* CaNbO4 (P-1): the study of doping limits (r²SCAN, against HSE06's band edges) p-type doping limit above the VBM 0.89 eV
* In3Te2Se2 (C2/m), (101) surface: r²SCAN+rVV10 E_vac − E_F 4.45 eV
* BaO7SrTa2 (#71), neutral missing O atom (v_O), μ_O at the O-rich limit: r2SCAN formation energy 5.75 eV
* Al28C35Nb14O (#146), nonmagnetic calculation: r2SCAN cell volume per atom 11.3 Å³/atom
* BrCdI (01-12) (#160): r²SCAN+rVV10 surface energy γ 0.25 J/m2
* AsPSiZn (#24): r²SCAN+rVV10 conduction-band density of states effective mass 0.67 m0, hole density-of-states effective mass 0.57 m0, smallest vertical gap to the next band up among states near the conduction band edge 0.29 eV, lightest principal electron mass 0.27 m0, maximum directional electron effective mass 1.04 m0, energy separation between the CBM and the opposite-spin conduction band edge 0.00 eV
* CoNi4 (#166): r2SCAN cell volume per atom 10.6 Å³/atom
* cubic zirconium dioxide (111) (#225): band alignment in G0W0 (on r²SCAN's bands) ionization energy (G0W0) 8.12 eV, one-shot GW electron affinity at the most stable facet 2.83 eV [expt.: ZrO2 (phase not stated): electron affinity = 2.07 eV]